Computed values

## amorphous indium gallium zinc oxide with an atomic ratio of In:Ga:Zn = 2:3:1, 12 Zn atoms, no defects, quench #6
DFT-r2SCAN results
remark: not checked against measurements; a learned potential made the glass
average initial-state Zn 1s binding energy shift of the 9 atoms coordinated by 4 O, relative to the average over all Zn atoms: -0.01 eV

## amorphous indium gallium zinc oxide with an atomic ratio of In:Ga:Zn = 4:1:1, 12 Zn atoms, no defects, quench #6
DFT-r2SCAN results
remark: not checked against measurements; a learned potential made the glass
average initial-state Zn 1s binding energy shift of the 9 atoms coordinated by 4 O, relative to the average over all Zn atoms: 0.05 eV
average initial-state Zn 1s binding energy shift of the 3 atoms coordinated by 5 O, relative to the average over all Zn atoms: -0.15 eV